Calculated properties

amorphous phase of In-Ga-Zn-O with 1:4:1 cation stoichiometry, Zn atom (bonded to 5 O; 2.54 Å from the defect) at interstitial H (charge +1; as a hydroxyl; nearest metals Zn at 2.5 Å, Ga at 2.6 Å, In at 2.6 Å, Ga at 2.8 Å and Ga at 2.8 Å) by r2SCAN (remark: not checked against measurements; a learned potential made the glass; includes a lasting rearrangement of the glass; without the cell's charged background, about 0.2 eV higher per unit of positive charge; with the core hole its sign may differ) -> ΔE_B(Zn 1s, initial state) with respect to the pristine-film Zn average -0.29 eV, initial-state contribution to the Zn 1s binding energy shift, referenced to the same atom with no defect present 0.25 eV
amorphous GaZnO_x (Ga/Zn = 1/2), Zn atom (bonded to 3 O; to 4 O without the defect; 1.61 Å from the defect) at an O vacancy (charge 0; the missing O was bonded to 1 Ga and 3 Zn; nearest metals Zn at 1.6 Å, Zn at 1.7 Å, Ga at 1.8 Å, Zn at 2.3 Å and Zn at 3.5 Å) by r2SCAN (remark: not checked against measurements; a learned potential made the glass; with the core hole its sign may differ) -> ΔE_B(Zn 1s, initial state) with respect to the pristine-film Zn average 0.81 eV, initial-state contribution to the Zn 1s binding energy shift, referenced to the same atom with no defect present 0.94 eV
amorphous In-Ga-Zn oxide (In:Ga:Zn = 2:1:3), Zn atom (bonded to 4 O; 3.87 Å from the defect) at an O vacancy (charge 0; the missing O was bonded to 2 In and 2 Zn; nearest metals Zn at 1.4 Å, In at 1.8 Å, Zn at 1.9 Å, In at 2.5 Å and In at 3.5 Å) by r2SCAN (remark: not checked against measurements; a learned potential made the glass; with the core hole its sign may differ) -> ΔE_B(Zn 1s, initial state) with respect to the pristine-film Zn average 0.60 eV, initial-state contribution to the Zn 1s binding energy shift, referenced to the same atom with no defect present 0.10 eV
amorphous InGaZnO4 (cooled at 3 K/ps), Zn atom (bonded to 4 O; 2.18 Å from the defect) at an O vacancy (charge 0; the missing O was bonded to 2 In and 2 Zn; nearest metals In at 1.9 Å, In at 1.9 Å, Zn at 2.2 Å, Zn at 2.3 Å and Ga at 3.4 Å) by r2SCAN (remark: not checked against measurements; a learned potential made the glass; with the core hole its sign may differ) -> ΔE_B(Zn 1s, initial state) with respect to the pristine-film Zn average 0.54 eV, initial-state contribution to the Zn 1s binding energy shift, referenced to the same atom with no defect present 0.59 eV
amorphous phase of In-Ga-Zn-O with 1:2:1 cation stoichiometry, Zn atom (bonded to 3 O and 1 H; to 4 O without the defect; 1.73 Å from the defect) at an O vacancy holding one H (charge -1; as H on metal; the missing O was bonded to 1 In and 2 Zn; nearest metals Zn at 1.7 Å, Zn at 1.9 Å, In at 2.3 Å, Ga at 3.3 Å and Ga at 3.7 Å) by r2SCAN (remark: not checked against measurements; a learned potential made the glass; metals trap two of the electrons, and in HSE06 such forms are almost never as stable as charge +1; without the cell's charged background, about 0.2 eV higher per unit of positive charge; with the core hole its sign may differ) -> ΔE_B(Zn 1s, initial state) with respect to the pristine-film Zn average 0.98 eV, initial-state contribution to the Zn 1s binding energy shift, referenced to the same atom with no defect present 0.98 eV
amorphous In-Ga-Zn oxide (In:Ga:Zn = 2:1:2), Zn atom (bonded to 4 O; 3.89 Å from the defect) at an O vacancy holding one H (charge +1; as H on metal; the missing O was bonded to 2 In and 1 Zn; nearest metals In at 2.1 Å, Zn at 2.5 Å, Zn at 2.6 Å, In at 2.7 Å and Zn at 3.2 Å) by r2SCAN (remark: not checked against measurements; a learned potential made the glass; without the cell's charged background, about 0.2 eV higher per unit of positive charge; with the core hole its sign may differ) -> ΔE_B(Zn 1s, initial state) with respect to the pristine-film Zn average -0.27 eV, initial-state contribution to the Zn 1s binding energy shift, referenced to the same atom with no defect present -0.28 eV
amorphous GaZnO_x (Ga/Zn = 1/5), Zn atom (bonded to 4 O; 3.49 Å from the defect) at interstitial H (charge -1; as H on metal; nearest metals Zn at 1.6 Å, Zn at 1.7 Å, Zn at 3.1 Å, Zn at 3.5 Å and Ga at 3.5 Å) by r2SCAN (remark: not checked against measurements; a learned potential made the glass; usually not the lowest form at this charge; includes a lasting rearrangement of the glass; without the cell's charged background, about 0.2 eV higher per unit of positive charge; with the core hole its sign may differ) -> ΔE_B(Zn 1s, initial state) with respect to the pristine-film Zn average -0.35 eV, initial-state contribution to the Zn 1s binding energy shift, referenced to the same atom with no defect present -0.01 eV
amorphous InZnO_x (In/Zn = 1/2), Zn atom (with a share of the trapped electrons; neighbours O at 1.99, 2.03 and 2.13 Å; nearest metal Zn at 2.67 Å; 1.44 Å from the defect) at an O vacancy (charge 0; the missing O was bonded to 4 Zn; nearest metals Zn at 1.4 Å, Zn at 1.6 Å, Zn at 1.7 Å, Zn at 2.3 Å and Zn at 3.1 Å) by r2SCAN (remark: not checked against measurements; a learned potential made the glass; with the core hole its sign may differ) -> ΔE_B(Zn 1s, initial state) with respect to the pristine-film Zn average 0.72 eV, initial-state contribution to the Zn 1s binding energy shift, referenced to the same atom with no defect present 1.04 eV
amorphous InZnO_x (In/Zn = 5/1), Zn atom (bonded to 3 O and 1 H; to 4 O without the defect; 1.85 Å from the defect) at an O vacancy holding one H (charge +1; as H on metal; the missing O was bonded to 1 In and 2 Zn; nearest metals Zn at 1.8 Å, Zn at 1.9 Å, In at 2.0 Å, In at 3.2 Å and In at 3.7 Å) by r2SCAN (remark: not checked against measurements; a learned potential made the glass; without the cell's charged background, about 0.2 eV higher per unit of positive charge; with the core hole its sign may differ) -> ΔE_B(Zn 1s, initial state) with respect to the pristine-film Zn average 0.56 eV, initial-state contribution to the Zn 1s binding energy shift, referenced to the same atom with no defect present 0.52 eV
amorphous In-Ga-Zn oxide (In:Ga:Zn = 1:1:4), Zn atom (bonded to 4 O; 3.49 Å from the defect) at an O vacancy with one H 4.2 Å away (charge -1; as H on metal; the missing O was bonded to 1 In and 3 Zn; the metals nearest to the vacant site are Ga at 1.5 Å, In at 1.8 Å, Zn at 2.5 Å, Zn at 2.6 Å and Zn at 3.3 Å) by r2SCAN (remark: not checked against measurements; a learned potential made the glass; metals trap two of the electrons, and in HSE06 such forms are almost never as stable as charge +1; without the cell's charged background, about 0.2 eV higher per unit of positive charge; with the core hole its sign may differ) -> ΔE_B(Zn 1s, initial state) with respect to the pristine-film Zn average 0.15 eV, initial-state contribution to the Zn 1s binding energy shift, referenced to the same atom with no defect present 0.00 eV
amorphous phase of In-Ga-Zn-O with 1:3:2 cation stoichiometry, Zn atom (bonded to 4 O; 2.81 Å from the defect) at an O vacancy (charge 0; the missing O was bonded to 2 Ga and 1 Zn; nearest metals Ga at 1.7 Å, Ga at 1.7 Å, Zn at 2.8 Å, Ga at 3.2 Å and Ga at 3.3 Å) by r2SCAN (remark: not checked against measurements; a learned potential made the glass; with the core hole its sign may differ) -> ΔE_B(Zn 1s, initial state) with respect to the pristine-film Zn average 0.00 eV, initial-state contribution to the Zn 1s binding energy shift, referenced to the same atom with no defect present 0.10 eV
amorphous phase of In-Ga-Zn-O with 5:1:6 cation stoichiometry, Zn atom (bonded to 3 O; to 4 O without the defect; 3.95 Å from the defect) at interstitial H (charge -1; as a hydroxyl; nearest metals Zn at 2.6 Å, In at 2.7 Å, Ga at 2.8 Å, In at 2.9 Å and In at 2.9 Å) by r2SCAN (remark: not checked against measurements; a learned potential made the glass; it may ionize in a larger cell; metals trap two of the electrons, and in HSE06 such forms are almost never as stable as charge +1; without the cell's charged background, about 0.2 eV higher per unit of positive charge; with the core hole its sign may differ) -> ΔE_B(Zn 1s, initial state) with respect to the pristine-film Zn average 0.71 eV, initial-state contribution to the Zn 1s binding energy shift, referenced to the same atom with no defect present 0.27 eV
amorphous InZnO_x (In/Zn = 1/3), Zn atom (bonded to 4 O; to 5 O without the defect; 2.66 Å from the defect) at interstitial H (charge +1; as a hydroxyl; nearest metals Zn at 2.4 Å, Zn at 2.5 Å, Zn at 2.7 Å, In at 2.8 Å and Zn at 3.0 Å) by r2SCAN (remark: not checked against measurements; a learned potential made the glass; without the cell's charged background, about 0.2 eV higher per unit of positive charge; with the core hole its sign may differ) -> ΔE_B(Zn 1s, initial state) with respect to the pristine-film Zn average 0.60 eV, initial-state contribution to the Zn 1s binding energy shift, referenced to the same atom with no defect present 0.25 eV
amorphous In-Zn oxide (In:Zn = 1:1), Zn atom (with a share of the trapped electrons; neighbours O at 1.87, 1.94 and 2.05 Å; nearest metal In at 2.71 Å; 2.23 Å from the defect) at an O vacancy (charge 0; the missing O was bonded to 1 In and 3 Zn; nearest metals In at 1.5 Å, Zn at 1.9 Å, Zn at 2.2 Å, Zn at 2.9 Å and Zn at 3.3 Å) by r2SCAN (remark: not checked against measurements; a learned potential made the glass; with the core hole its sign may differ) -> ΔE_B(Zn 1s, initial state) with respect to the pristine-film Zn average 0.66 eV, initial-state contribution to the Zn 1s binding energy shift, referenced to the same atom with no defect present 0.61 eV
amorphous Ga-Zn oxide (Ga:Zn = 1:1), Zn atom (bonded to 4 O; 3.38 Å from the defect) at an O vacancy holding two H (charge +2; as one H on metal and a hydroxyl; the missing O was bonded to 2 Ga and 1 Zn; nearest metals Ga at 1.8 Å, Zn at 2.2 Å, Ga at 2.9 Å, Zn at 3.1 Å and Ga at 3.2 Å) by r2SCAN (remark: not checked against measurements; a learned potential made the glass; without the cell's charged background, about 0.2 eV higher per unit of positive charge; with the core hole its sign may differ) -> ΔE_B(Zn 1s, initial state) with respect to the pristine-film Zn average 0.53 eV, initial-state contribution to the Zn 1s binding energy shift, referenced to the same atom with no defect present 0.30 eV
amorphous phase of In-Ga-Zn-O with 2:3:1 cation stoichiometry, Zn atom (neighbours O at 1.91, 1.95, 2.10, 2.11 and 2.45 Å; nearest metal Ga at 2.93 Å; 3.05 Å from the defect) at interstitial H (charge +1; as a hydroxyl; nearest metals Ga at 2.5 Å, In at 2.7 Å, In at 2.9 Å, Zn at 3.1 Å and Ga at 3.1 Å) by r2SCAN (remark: not checked against measurements; a learned potential made the glass; without the cell's charged background, about 0.2 eV higher per unit of positive charge; with the core hole its sign may differ) -> ΔE_B(Zn 1s, initial state) with respect to the pristine-film Zn average -0.19 eV, initial-state contribution to the Zn 1s binding energy shift, referenced to the same atom with no defect present 0.26 eV
amorphous InZnO_x (In/Zn = 2/1), Zn atom (bonded to 4 O; 3.42 Å from the defect) at interstitial H (charge -1; as a hydroxyl; nearest metals Zn at 2.3 Å, In at 2.5 Å, In at 2.7 Å, In at 2.8 Å and In at 2.9 Å) by r2SCAN (remark: not checked against measurements; a learned potential made the glass; it may ionize in a larger cell; metals trap two of the electrons, and in HSE06 such forms are almost never as stable as charge +1; without the cell's charged background, about 0.2 eV higher per unit of positive charge; with the core hole its sign may differ) -> ΔE_B(Zn 1s, initial state) with respect to the pristine-film Zn average -0.04 eV, initial-state contribution to the Zn 1s binding energy shift, referenced to the same atom with no defect present -0.02 eV
amorphous GaZnO_x (Ga/Zn = 5/1), Zn atom (bonded to 4 O; 2.78 Å from the defect) at an O vacancy holding one H (charge +1; as H on metal; the missing O was bonded to 3 Ga; nearest metals Ga at 1.8 Å, Ga at 1.8 Å, Ga at 2.0 Å, Zn at 2.9 Å and Ga at 3.0 Å) by r2SCAN (remark: not checked against measurements; a learned potential made the glass; without the cell's charged background, about 0.2 eV higher per unit of positive charge; with the core hole its sign may differ) -> ΔE_B(Zn 1s, initial state) with respect to the pristine-film Zn average 0.12 eV, initial-state contribution to the Zn 1s binding energy shift, referenced to the same atom with no defect present 0.06 eV
amorphous GaZnO_x (Ga/Zn = 2/1), Zn atom (bonded to 4 O; to 5 O without the defect; 2.37 Å from the defect) at an O vacancy (charge +2; the missing O was bonded to 2 Ga and 2 Zn; nearest metals Ga at 2.2 Å, Zn at 2.4 Å, Ga at 2.4 Å, Zn at 2.7 Å and Zn at 2.8 Å) by r2SCAN (remark: not checked against measurements; a learned potential made the glass; without the cell's charged background, about 0.2 eV higher per unit of positive charge; with the core hole its sign may differ) -> ΔE_B(Zn 1s, initial state) with respect to the pristine-film Zn average 0.20 eV, initial-state contribution to the Zn 1s binding energy shift, referenced to the same atom with no defect present 0.43 eV
amorphous phase of In-Ga-Zn-O with 1:3:6 cation stoichiometry, Zn atom (bonded to 4 O; 2.34 Å from the defect) at an O vacancy with one H 2.4 Å away (charge -1; as H on metal; the missing O was bonded to 2 In, 1 Ga and 1 Zn; the metals nearest to the vacant site are In at 1.7 Å, Ga at 1.9 Å, Zn at 2.3 Å, In at 2.6 Å and Zn at 3.4 Å) by r2SCAN (remark: not checked against measurements; a learned potential made the glass; it may ionize in a larger cell; metals trap two of the electrons, and in HSE06 such forms are almost never as stable as charge +1; without the cell's charged background, about 0.2 eV higher per unit of positive charge; with the core hole its sign may differ) -> ΔE_B(Zn 1s, initial state) with respect to the pristine-film Zn average 0.18 eV, initial-state contribution to the Zn 1s binding energy shift, referenced to the same atom with no defect present 0.49 eV
amorphous phase of In-Ga-Zn-O with 1:1:2 cation stoichiometry, Zn atom (with a share of the trapped electrons; neighbours O at 1.98, 2.00 and 2.22 Å; nearest metal In at 2.67 Å; 1.42 Å from the defect) at an O vacancy with one H 3.7 Å away (charge -1; as H on metal; the missing O was bonded to 2 Ga and 1 Zn; the metals nearest to the vacant site are Zn at 1.4 Å, In at 1.9 Å, Zn at 2.3 Å, Ga at 3.0 Å and Zn at 3.3 Å) by r2SCAN (remark: not checked against measurements; a learned potential made the glass; metals trap two of the electrons, and in HSE06 such forms are almost never as stable as charge +1; without the cell's charged background, about 0.2 eV higher per unit of positive charge; with the core hole its sign may differ) -> ΔE_B(Zn 1s, initial state) with respect to the pristine-film Zn average 0.78 eV, initial-state contribution to the Zn 1s binding energy shift, referenced to the same atom with no defect present 0.76 eV
amorphous In-Zn oxide (In:Zn = 1:5), Zn atom (bonded to 3 O; to 4 O without the defect; 1.76 Å from the defect) at an O vacancy (charge 0; the missing O was bonded to 4 Zn; nearest metals Zn at 1.6 Å, Zn at 1.7 Å, Zn at 1.8 Å, Zn at 2.0 Å and Zn at 3.4 Å) by r2SCAN (remark: not checked against measurements; a learned potential made the glass; with the core hole its sign may differ) -> ΔE_B(Zn 1s, initial state) with respect to the pristine-film Zn average 0.55 eV, initial-state contribution to the Zn 1s binding energy shift, referenced to the same atom with no defect present 0.46 eV
amorphous phase of In-Ga-Zn-O with 3:1:1 cation stoichiometry, Zn atom (bonded to 5 O; 2.95 Å from the defect) at interstitial H (charge -1; as a hydroxyl; nearest metals Zn at 2.5 Å, In at 2.6 Å, In at 2.6 Å, Ga at 2.6 Å and In at 2.9 Å) by r2SCAN (remark: not checked against measurements; a learned potential made the glass; metals trap two of the electrons, and in HSE06 such forms are almost never as stable as charge +1; includes a lasting rearrangement of the glass; without the cell's charged background, about 0.2 eV higher per unit of positive charge; with the core hole its sign may differ) -> ΔE_B(Zn 1s, initial state) with respect to the pristine-film Zn average 0.04 eV, initial-state contribution to the Zn 1s binding energy shift, referenced to the same atom with no defect present -0.01 eV
amorphous phase of In-Ga-Zn-O with 3:1:2 cation stoichiometry, Zn atom (bonded to 5 O and 1 H; to 5 O without the defect; 1.81 Å from the defect) at an O vacancy with one H 2.3 Å away (charge -1; as H on metal; the missing O was bonded to 3 In and 1 Ga; the metals nearest to the vacant site are Ga at 1.8 Å, In at 2.1 Å, In at 2.3 Å, In at 2.7 Å and Zn at 3.0 Å) by r2SCAN (remark: not checked against measurements; a learned potential made the glass; the structure isn't a minimum in HSE06; it may ionize in a larger cell; metals trap two of the electrons, and in HSE06 such forms are almost never as stable as charge +1; without the cell's charged background, about 0.2 eV higher per unit of positive charge; with the core hole its sign may differ) -> ΔE_B(Zn 1s, initial state) with respect to the pristine-film Zn average -0.08 eV, initial-state contribution to the Zn 1s binding energy shift, referenced to the same atom with no defect present 0.06 eV
amorphous phase of In-Ga-Zn-O with 5:1:3 cation stoichiometry, Zn atom (bonded to 5 O; 3.47 Å from the defect) at an O vacancy holding one H (charge +1; as H on metal; the missing O was bonded to 2 In and 2 Zn; nearest metals Zn at 1.8 Å, In at 2.2 Å, In at 2.2 Å, Zn at 2.9 Å and Zn at 3.5 Å) by r2SCAN (remark: not checked against measurements; a learned potential made the glass; without the cell's charged background, about 0.2 eV higher per unit of positive charge; with the core hole its sign may differ) -> ΔE_B(Zn 1s, initial state) with respect to the pristine-film Zn average 0.09 eV, initial-state contribution to the Zn 1s binding energy shift, referenced to the same atom with no defect present 0.17 eV